Computed values

At the r2SCAN+rVV10 level, two layers of pseudomorphic Cu on Co(0001) (remark: the added element's arrangement is assumed) shows an electron work function of 4.90 eV.

According to r2SCAN-D4//PBE0-D3(BJ), the gas-phase reaction Sc(OMe)3 + NH3 → Sc(NH2)(OMe)2 + MeOH (remark: not checked against measurements; the saddle lies below the separated products; the reactants first form a complex; the barrier from the reactants' complex may be much higher) has an enthalpy of activation, ΔH‡, at T = 298 K for a single step, with separated reactants as the zero of enthalpy of -28.8 kJ/mol.

At the DD-PBE0 on HSE06 geometries level, the sulfur–chlorine complex (S_Si–Clᵢ) in diamond cubic silicon [Fd3̄m, cubic] (charge 0, spin 1/2, about Cs symmetry, nucleus: S with 2 Si at 2.18 Å, part of the defect, 3.28 Å from the atom with the most spin) shows a Voronoi atomic spin population ρ of 0.020 electrons.

At the ωB97M-V//ωB97X-D3(BJ) level, gaseous Ru(allyl) (name: (allyl)ruthenium) shows a Ru 4d weight in the hole orbital created by vertical ionization of 98 % and a r_rms of the orbital vacated on vertical ionisation of 1.1 Å.